First-principles data

With HISS, we obtain for the N-decorated V_O near the interface of SiO₂ on the polar faces of 4H-polytype SiC (0.7 Å into the amorphous SiO₂ from interface 2, the C face (0001̄) of 4H-SiC against SiO₂) (remark: one site in one model; not checked against measurements) an Eb(N) at constant q = +1 (vs. free N atom, Eb > 0 means bound) of 5.50 eV, an Eb(N) at constant q = 0 (vs. free N atom, Eb > 0 means bound) of 4.36 eV, an Eb(N) at constant q = -1 (vs. free N atom, Eb > 0 means bound) of 6.36 eV, an energy gained on binding a free N atom with the Fermi level at the top of the 4H-SiC valence band of 5.23 eV, an Eb vs. free N atom (EF = Ev + Eg/2 in 4H-SiC, > 0 if bound) of 4.36 eV and an energy released on binding a free N atom with the Fermi level at the bottom of the 4H-SiC conduction band of 5.61 eV.
With HISS, we obtain for V_O with added N near the a-HfO₂/a-SiO₂ interface (at a depth of 2.0 Å in amorphous HfO₂ from interface 1) (remark: one site in one model; not checked against measurements) an Eb(N) at constant q = 0 (vs. free N atom, Eb > 0 means bound) of 6.10 eV, an Eb(N) at constant q = -1 (vs. free N atom, Eb > 0 means bound) of 9.69 eV and a binding energy of N relative to a free N atom (positive if bound), Fermi level at the CBM of amorphous HfO₂ of 8.87 eV.
With r2SCAN, we obtain for an N-decorated O vacancy near the Al₂O₃ interface on the Ga-terminated GaAs(001) surface (0.1 Å into the amorphous Al2O3 from interface 1, the upper cation-terminated (001) face of GaAs against Al2O3) (remark: one site in one model; not checked against measurements) an Eb(N) at constant q = -1 (vs. free N atom, Eb > 0 means bound) of 7.05 eV.
Calculations on an O vacancy with added N near the interface of Al2O3 on Ge(001) (0.4 Å into the amorphous Al2O3 from interface 1, the upper (001) face of Ge against Al2O3) with HISS (remark: one site in one model; not checked against measurements) yield an Eb(N) at constant q = 0 (vs. free N atom, Eb > 0 means bound) of 4.62 eV, a binding energy referenced to a single N atom in vacuum (p-type limit with EF at the Ge VBM, positive for exothermic binding) of 4.65 eV, an energy gained on binding a free nitrogen atom when the Fermi level lies at germanium mid-gap of 4.77 eV and a nitrogen binding energy referenced to the free atom for a Fermi level at the germanium conduction band edge (positive when bound) of 5.24 eV.
Calculations on a missing O atom with N added near the Al₂O₃/4H-SiC(0001) interface (0.8 Å into the amorphous Al₂O₃ from interface 1, the Si face (0001) of 4H-SiC against Al₂O₃) with HSE06 (remark: one site in one model; includes a wider rearrangement of the stack; not checked against measurements) yield an Eb(N) at constant q = 0 (vs. free N atom, Eb > 0 means bound) of 5.69 eV, an Eb vs. free N atom (EF = Ev + Eg/2 in 4H-SiC, > 0 if bound) of 6.32 eV and an energy released on binding a free N atom with the Fermi level at the bottom of the 4H-SiC conduction band of 7.88 eV.